formula  symmetry  case  theory  remark  result  experimental value
strontium hexafluoroaurate  P$\bar{4}$m2, tetragonal  -  r²SCAN+D3(BJ)  doubtful  direction-averaged hole mass m$_h$ (harmonic mean) 3.818 m0  -
Cu3I2ClBr6  C2/m  -  GGA-PBEsol  -  formation energy per atom -0.28 eV per atom  -
La$_2$PtP$_2$ (lanthanum platinum phosphide)  P6$_3$/mmc, hexagonal  -  HSE  -  average DOS within approximately ±0.2 eV of the Fermi level 0.172 states/eV per atom  -
Pr$_2$Co$_3$Ga$_9$ intermetallic  Cmcm, orthorhombic  -  GGA-PBE  -  formation energy per atom -0.45 eV per atom  -
CuLaCaSSe$_2$  Cmcm, orthorhombic  -  PET-MAD-S 1.6 (machine-learned potential)  -  formation energy per atom -1.81 eV per atom  -
Bi$_2$OS$_2$  P4/nmm, tetragonal  -2.25% biaxial strain parallel to (001)  PET-MAD-S 1.6+D3(BJ) (machine-learned potential)  -  cell volume per atom 21.1 A^3/atom  -
VNb$_2$WSe$_8$ (vanadium niobium tungsten selenide)  Pmm2, orthorhombic  -  r²SCAN+D3(BJ)  -  length of lattice vector a 3.398 angstrom; b 12.88 angstrom; lattice parameter c 5.875 angstrom; mass density 6.798 g/cc; avg. NN distance r$_{NN}$ 2.538 angstrom  -
C$_{12}$H$_{10}$P$_2$Te$_2$  P1, triclinic  at 4 GPa  DFT-LDA  doubtful: the gap is so narrow that the bands may be inverted  direction-averaged hole mass m$_h$ (harmonic mean) 0.767 m0  -
Ni3Al5  C2/m  -  PET-OMat-S (machine-learned potential)  -  modulus of rigidity (Hill average) 36.03 GPa; VRH-averaged elastic modulus E 97.53 GPa; Voigt-Reuss-Hill Poisson ratio ν$_{VRH}$ 0.354; longitudinal sound velocity v$_l$ (polycrystalline) 5.728 km s⁻¹; v$_t$ (polycrystal) 2.726 km s⁻¹; elastic Debye temperature θ$_D$ 385.2 K  -
Mn5SeTe4  I-4m2  no spin  mBEEF  -  calculated band gap E$_g$ 0.00 eV  -
FeSbTe  P21/c  +2.25% uniaxial strain along [100]  r²SCAN  doubtful  CBM effective mass 1.49 m0  -
Hg$_6$SSe$_2$Te$_3$  Pmm2, orthorhombic  -  Stillinger-Weber (force field)  without LO-TO splitting  maximum zone-center phonon frequency (no LO-TO splitting) 327 cm^-1  -
Pb$_4$Sn$_3$S$_7$ (lead tin sulfide)  Imm2, orthorhombic  -  HSE12  -  calculated smallest valence-to-conduction band gap at the same k-point 0.364 eV  -
AlGa$_2$SbSe$_3$  Cm, monoclinic  -  HSE  -  formation energy per atom -0.62 eV per atom  -
V3WCN2  Imm2  -  GGA-PBEsol  -  formation energy per atom -0.79 eV per atom  -
MnCo$_3$Al$_2$Ga$_2$ intermetallic  P4/mmm, tetragonal  P4/mmm-ordered, unlike-pair fraction 8%  GGA-PBEsol  -  average DOS within approximately ±0.4 eV of the Fermi level 0.527 states/eV per atom; spin polarisation in the vicinity of the Fermi level -5.47 %; highest spin magnetic moment among all atomic sites 2.120 μB  -
Cs$_2$WO$_3$ (cesium tungsten oxide)  P$\bar{6}$2c, hexagonal  -  GGA-PBEsol  -  mass density 4.930 g/cc; avg. NN distance r$_{NN}$ 2.213 angstrom; length of lattice vector a 6.853 angstrom; lattice parameter c 8.242 angstrom; average nearest-neighbor distance at the 3-coordinate W site 1.786 angstrom  -
CdGeAl$_2$O$_5$  P3m1, trigonal  -  r²SCAN+rVV10  doubtful  direction-averaged hole mass m$_h$ (harmonic mean) 1.763 m0  -
LaAlTiO$_5$ (lanthanum aluminum titanium oxide)  C2/c, monoclinic  -  GGA-PBEsol  -  E$_{onset}$ (α = 10 μm⁻¹) 4.361 eV; 589 nm reflectivity 14.56 %; real refractive index (589 nm) 2.234; extinction coefficient at 589 nm 0.000; real refractive index (193 nm) 2.326; extinction coefficient at 193 nm 1.134  -
BaLaAgSe3  P21/m  -  PBE0  -  E$_{onset}$ (α = 10 μm⁻¹) 3.877 eV; 589 nm reflectivity 17.54 %; real refractive index (589 nm) 2.441; extinction coefficient at 589 nm 0.000; real refractive index (193 nm) 2.413; extinction coefficient at 193 nm 1.398  -
CuGe$_2$As$_3$  Cc, monoclinic  -  MACE-MPA-0 (machine-learned potential)  without LO-TO splitting  maximum zone-center phonon frequency (no LO-TO splitting) 241 cm^-1  -
Hf3Pt2NiAl3  P-62m  -  WC  -  average DOS within approximately ±0.2 eV of the Fermi level 0.295 states/eV per atom  -
HfAc$_2$N$_2$Se$_2$  I4/mmm, tetragonal  -  revPBE0  -  calculated band gap E$_g$ 2.81 eV  -
RuMo$_3$CN  Imm2, orthorhombic  +1% strain along the [100] axis, no transverse cell relaxation  MACE-MPA-0 (machine-learned potential)  -  strain energy 1.551 meV per atom; axial stress under uniaxial loading (tensile positive) 4.115 GPa  -
1T-tin(IV) selenide  -  +1.5% biaxial strain in (10$\bar{1}$0), no Poisson relaxation  DFT-LDA  -  CBM effective mass 0.37 m0  unstrained SnSe2 (trigonal, P-3m1): electron mass = 0.4 m_e
TaTiAlMo$_5$ intermetallic  I4mm, tetragonal  -  PET-OMat-S (machine-learned potential)  without LO-TO splitting  maximum zone-center phonon frequency (no LO-TO splitting) 305 cm^-1  -
C14H4S12  P-1  -  HSE06+D3  -  length of lattice vector a 6.322 angstrom; b 6.522 angstrom; lattice parameter c 12.27 angstrom; mass density 1.909 g/cc; avg. NN distance r$_{NN}$ 1.432 angstrom; min. H–1NN distance 1.083 angstrom  -
W$_2$Ti$_2$SSe$_7$  P3m1, trigonal  -  rev-vdW-DF2  -  formation energy per atom -0.81 eV per atom  -
ScAu$_2$AsSe$_4$  I$\bar{4}$, tetragonal  -  mBJ  -  direction-averaged hole mass m$_h$ (harmonic mean) 0.831 m0  -
Au2Pt7  P-31m  on the lattice of Ru2Pt7  MACE-MPA-0 (machine-learned potential)  -  bulk modulus B 300 GPa  -
silicon diselenide  P2$_1$/c, monoclinic  -3% strain along the [010] axis, no transverse cell relaxation  DFT-LDA  -  calculated band gap E$_g$ 2.03 eV  unstrained SiSe2 (phase not stated): band gap = 2.4 eV
VCrB$_4$ (vanadium chromium boride)  Pmma, orthorhombic  -  r²SCAN  -  mass density 5.184 g/cc; avg. NN distance r$_{NN}$ 1.904 angstrom; length of lattice vector a 2.986 angstrom; b 3.039 angstrom; lattice parameter c 10.32 angstrom; average nearest-neighbor distance at the 12-coordinate Cr site 2.295 angstrom  -